First-principles data

Q: What does HSE06 give for HfNbRuZn (space group #139)?
A: The cell volume per atom is 17 Å^3/atom.

Task: estimate the PBEsol result for MoN<sub>2</sub> (space group #194).
Answer: calculated band gap 1.1 eV

Q: What does PBEsol give for Zn<sub>3</sub>SeTe<sub>2</sub> (space group #44) (remark: doubtful)?
A: The direction-averaged optical dielectric constant is 8.646, the average lattice thermal conductivity at 300 K is 11.58 W/mK, the lattice thermal conductivity (κ<sub>xx</sub> + κ<sub>yy</sub> + κ<sub>zz</sub>)/3 at 300 K with one isotope per element is 11.98 W/mK and the n<sub>avg</sub> (long-wavelength limit, mean over directions) is 2.941.

Q: What does HISS give for MgAgCu2 (space group P4/mmm) (on the lattice of MgRhCu2)?
A: The calculated band gap is 0.0 eV.

Q: What does PBEsol give for BaCuGaSi<sub>2</sub> (space group #119)?
A: The calculated band gap is 0.0 eV.

Task: estimate the LAK result for Pb3Se4 (space group Pbam).
Answer: calculated band gap 0.0 eV

Q: What does rigid-ion Morse (force field) give for polar orthorhombic ZrO<sub>2</sub> (applied [001]–[010] shear of +3.6%)?
A: The strain energy per atom is 6.538 meV per atom and the σ<sub>shear</sub> is 5.083 GPa.

Task: estimate the HSE06 result for Cd3Zn3S2Se4 (space group Cm).
Answer: calculated band gap 2.0 eV

Task: estimate the PBEsol result for Mo2SSeTe2 (space group P3m1).
Answer: calculated band gap 0.2 eV

Task: estimate the PET-MAD-S 1.6 (machine-learned potential) result for ScZrN (space group #187) (+1.5% (11-20) biaxial strain, out-of-plane dimension fixed).
Answer: strain energy per atom 5.863 meV per atom and ⟨σ<sub>∥</sub>⟩ (tension positive) 3.902 GPa

Q: What does r2SCAN+rVV10 give for NbCo<sub>2</sub>B<sub>2</sub> (space group #69)?
A: The near-Fermi-level density of states (DOS, window half-width ≈ 0.4 eV) is 0.550 states/eV per atom.

Task: estimate the LDA result for Bi<sub>4</sub>SeTe<sub>5</sub> (space group #166).
Answer: cell volume per atom 32 Å^3/atom